Calculated properties

compound & symmetry & case & lab value & functional & remark & result \\
\hline
cuprite-type Ag2O (1 1 1) surface & - & thickness t = 10.9 Å & bulk Ag2O (Pn-3m): band gap = 1.2 eV (300 K) & HSE06+D3(BJ) & - & theoretical bandgap 1.47 eV \\
orthorhombic NiGe (1 0 0) surface & - & thickness t = 5.4 Å & - & SevenNet-l3i5 (machine-learned potential) & - & surface formation energy 1.14 J/m^2 \\
titanium niobium oxide (TiNbO4) & Cmmm & (0 1 0)-oriented surface, thickness t = 6.8 Å & - & r2SCAN & - & electronic density of states near the Fermi level (within about 0.2 eV) 0.690 states/eV per atom \\
Co2Cu & P2/m & (001) surface, 6.1 Å film & - & PBE & doubtful: it includes the strain energy of another functional's geometry & surface formation energy 1.92 J/m^2 \\
Cd2SiO4 & Pbam & (010) surface, 14.6 Å film & - & PBEsol+D3 & - & E_vac − E_VBM 5.15 eV \\
GeSnSTe & R3m & - & - & PBE & - & lattice parameter along the a axis 4.168 angstrom; unit cell dimension c 21.96 angstrom \\
Sn3GeO8 & Pmmm & - & - & PBEsol & - & lattice parameter along the a axis 3.140 angstrom; b 6.607 angstrom; unit cell dimension c 6.671 angstrom \\
Sn2SiGeO8 & Immm & neutral vacancy on the Sn sublattice, 24-atom supercell, referenced to the pure elements & - & LDA & doubtful: it includes the strain energy of another functional's geometry & formation enthalpy 10.80 eV \\